Computed values

compound	space group	method	result
Al₃Ta	I4/mmm	r2SCAN meta-GGA	unscreened Drude plasma frequency ħω_p 4.32 eV; minimum unscreened plasma energy over polarizations 3.32 eV; first (lowest) plasmon energy 17.90 eV; solar absorptance α_s (opaque) 42 %; visible transmittance T_vis at a film thickness of 10 nm 21 %; width of the hyperbolic region 0.00 eV
AsCuPdSbSr	P4/nmm	r2SCAN meta-GGA	interband ε_2 at 3 eV 9.3; interband ε_2 at 5 eV 7.9
Br₇Tl₃V	C2	r2SCAN+U+rVV10	NN V–Br separation 2.50 Å; NN Tl–Br separation 2.87 Å
BiSc₂Se₆Tl₃	C2/m	r2SCAN shifted to the HSE06 gap + spin-orbit coupling	n(0) 3.35; electronic dielectric constant 11.2; 589 nm refractive index 4.24; birefringence in the long-wavelength limit 0.137; optical anisotropy Δn (589 nm) 0.163; E_onset (direct absorption, α = 1/μm) 1.59 eV